First-principles data

Si-rich a-SiN:H with 13 at.% H (Si$_{52}$N$_{56}$H$_{16}$ model), reaction Si-N + HF → Si-F + H-N of one molecule with one Si-N bond, for cleavage of one 1.75 Å bond selected for a low saddle-point energy, between the attacked Si (bonded to 3 N, 1 Si) and the leaving N (bonded to 3 Si, at 113° and 116° to the bond) / r²SCAN on r²SCAN+rVV10 geometries (remark: the same calculation in r2SCAN+rVV10 missed its lab check on reaction energies; the glass is a bond-switching model; the attacked bond doesn't fully break) / E(product) − E(empty glass) − E(free molecule): -0.72 eV
bare tungsten(110), reaction thiophene → C4H3S* + H* (by C-H scission), slab cell with a surface area of 1.13 nm² / r²SCAN+rVV10 (remark: not checked against measurements) / reaction energy from the separated reactants to the adsorbed products: -3.32 eV
CH$_{3}$CHOH(ads) → CH$_{3}$CHO(ads) + H(ads) on the Co(0001) surface / optB88-vdW//rev-vdW-DF2 (remark: not checked against measurements) / reaction energy with each species adsorbed separately: -0.65 eV
porous organosilicate glass (SiCOH) with two methyl groups to three Si (modelled as Si27C18O45H54), reaction Si-O + HCl → Si-Cl + H-O of one molecule with one Si-O bond, at one 1.64 Å bond picked for a low transition state, with the attacked Si bonded to 3 O and 1 C, and the leaving O to 2 Si at an angle of 133° to the bond / r²SCAN on r²SCAN+rVV10 geometries (remark: the same calculation in r2SCAN+rVV10 missed its lab check on reaction energies; the glass is a bond-switching model) / E(product) − E(empty glass) − E(free molecule): 0.24 eV
bare molybdenum(110), reaction SiPh(OMe)3 → SiPh(OMe)2* + OMe* (SiPh(OMe)3 = trimethoxy(phenyl)silane), slab cell with a surface area of 1.12 nm² / rev-vdW-DF2//r²SCAN+rVV10 (remark: not checked against measurements) / annealed-surface reaction energy, separated reactants to adsorbed products: -4.56 eV
surface reaction CCHCHCCCHCC_ads → CCHCHCCCHC_ads + C$_{ads}$ over Ir(211) / rev-vdW-DF2 (remark: not checked against measurements) / reaction energy with each species adsorbed separately: -0.10 eV
the reaction (Cp)* → cyclo[CCHCHCHCH]* + H* on Ru(0001) / optB88-vdW//rev-vdW-DF2 (remark: not checked against measurements) / reaction energy with each species adsorbed separately: 0.40 eV
(0001) surface of β-Si$_{3}$N$_{4}$ bearing 6.0 chlorine atoms and 6.0 NH groups per square nanometer, reaction Mo(CO)6 → Mo(CO)5* + CO, slab cell with a surface area of 1.50 nm² / ωB97M-V//r²SCAN+rVV10 (remark: not checked against measurements) / reaction energy from the separated reactants to the adsorbed products: 0.63 eV / energy of the separated products relative to the separated reactants: 0.77 eV / by-product desorption energy: 0.15 eV
dissociation of adsorbed CHCHCHC into adsorbed CHCHC and CH on Ni/Si-terminated NiSi(010) (lattice parameters b < a < c) / optB88-vdW//rev-vdW-DF2 (remark: not checked against measurements; the surface itself rearranges) / reaction energy with each species adsorbed separately: 0.13 eV
reaction Al(CH3CH(CH2)CH3)(Me-amd)* → Al(Me-amd)* + CH3CH(CH2)CH3* on Al-terminated RuAl(100), Me-amd: N,N'-dimethylacetamidinate / r²SCAN+rVV10//rev-vdW-DF2 (remark: this method puts whole depositions too far uphill) / reaction energy with each species adsorbed separately: 0.56 eV
the reaction RhCl(CO)* → RhCl* + CO* on Rh(111) precovered with 4.0 I per nm², 1.01 nm² cell / optB88-vdW//rev-vdW-DF2 (remark: this method puts whole depositions too far uphill) / reaction energy with each species adsorbed separately: 0.22 eV
fluorinated (-111) facet of m-HfO$_{2}$ carrying 18.3 F per square nanometre, ligand transfer F* + SOCl2 → Cl* + SOFCl, which hands Cl to a top Hf atom (originally bonded to 5 F and 3 O), A = 1.31 nm² per surface cell / r²SCAN+rVV10 (remark: not checked against measurements; other bonds change too; the starting site has a lower form; the surface is metastable, as it has a lower form) / net reaction energy including product desorption, relative to the separated reactants: 0.40 eV / energy of reaction from the isolated reactants to the adsorbed products, without desorption: 0.18 eV / E$_{des}$ of the gaseous product: 0.21 eV
amorphous MoO$_{3}$, OH coverage 4.1 nm⁻² (native MoOx model), reaction O-H* + HfCp2Cl2 → O-Hf(C5H5)2Cl* + HCl (HfCp2Cl2 = dichlorobis(cyclopentadienyl)hafnium), slab cell with a surface area of 1.46 nm² / HSE06-D3(BJ)//r²SCAN+rVV10 (remark: not checked against measurements; one patch of a glass that a learned potential made) / energy of the separated products relative to the separated reactants: -0.34 eV
elementary step CHC* → CH* + C* on TiN(100) with mixed N/Ti termination / optB88-vdW//rev-vdW-DF2 (remark: not checked against measurements) / reaction energy with each species adsorbed separately: 1.69 eV
low-cristobalite SiO$_{2}$(101) with 4.9 single silanol groups per square nanometre, reaction O-H* + B2H6 → O-B2H5* + H2 (first ligand exchange), lateral cell area of 1.63 nm² / rev-vdW-DF2//r²SCAN+rVV10 (remark: not checked against measurements; other bonds change too) / overall reaction energy, from separated reactants to separated products: -0.01 eV / energy of reaction from isolated reactants to adsorbed products, before any product desorbs: -0.03 eV / product desorption energy: 0.02 eV
MoN(CO)$_{2}$* → MoN(CO)* + CO* on the Mo/N-terminated β-Mo$_{2}$N(001) surface / rev-vdW-DF2 (remark: this method puts whole depositions too far uphill) / reaction energy with each species adsorbed separately: 0.17 eV
H/Si(001)-(2×1) with rebonded SB-type steps, reaction H(g) + H* → H2(g) (abstraction by a radical) at a surface Si atom that is rebonded to a step, lateral cell area of 4.73 nm² / HSE06-D3(BJ)//r²SCAN+rVV10 with a ωB97M-V cluster correction (remark: not checked against measurements) / overall reaction energy, from separated reactants to separated products: -1.05 eV / energy of reaction from isolated reactants to adsorbed products, before any product desorbs: -1.07 eV / product desorption energy: 0.03 eV
hydroxylated m-ZrO$_{2}$(-111) slab carrying 4.5 bridging OH per nm², reaction Hf(NO3)4 → Hf(NO3)3* + NO3*, slab cell with a surface area of 1.33 nm² / HSE06-D3(BJ)//r²SCAN+rVV10 (remark: not checked against measurements) / annealed-surface reaction energy, separated reactants to adsorbed products: -3.64 eV
Al(CH$_{3}$CH(CH$_{2}$)CH$_{3}$)2F* → Al(CH$_{3}$CH(CH$_{2}$)CH$_{3}$)F* + CH$_{3}$CH(CH$_{2}$)CH$_{3}$* on the Al/Rh-terminated RhAl(110) surface / optB88-vdW//rev-vdW-DF2 (remark: this method puts whole depositions too far uphill) / reaction energy with each species adsorbed separately: 0.03 eV
the reaction Ta((CH3)3CN)(NH2)* → Ta((CH3)3CNH)(NH)* on N-terminated ε-TaN(10-11) / rev-vdW-DF2 (remark: this method puts whole depositions too far uphill) / reaction energy with each species adsorbed separately: 0.17 eV
scission of SiFN(CH$_{3}$)$_{2}$* into SiN(CH$_{3}$)$_{2}$* and F* on the (011) face of IrSi terminated by Si (axes b < a < c) / r²SCAN+rVV10//rev-vdW-DF2 (remark: not checked against measurements) / reaction energy with each species adsorbed separately: 0.54 eV
reaction SiBr3I* → SiBr3* + I* on Si-terminated ZrSi2(021) (axes c < a < b) / rev-vdW-DF2 (remark: not checked against measurements) / reaction energy with each species adsorbed separately: -1.79 eV
fluorinated α-Al2O3(0001), with 15.3 F per nm², ligand transfer F* + AlCl(CH3)2 → Cl* + AlF(CH3)2, which hands Cl to a top Al atom (originally bonded to 3 O and 3 F; already with 2 Cl in place of as many F), 1.37 nm² cell / rev-vdW-DF2//r²SCAN+rVV10 (remark: not checked against measurements; a state may be metastable) / net reaction energy including product desorption, relative to the separated reactants, for the lowest-energy surface form found: 1.11 eV
reaction Ti(N(CH3)2)4* → Ti(CH3NCH2)(N(CH3)2)3* + H* on Al-terminated Al3Ti(110) / r²SCAN+rVV10//rev-vdW-DF2 (remark: this method puts whole depositions too far uphill) / reaction energy with each species adsorbed separately: 0.14 eV
the reaction CHOH* → COH* + H* on Si-terminated C54-TiSi2(111) / r²SCAN+rVV10//rev-vdW-DF2 (remark: not checked against measurements) / reaction energy with each species adsorbed separately: 0.19 eV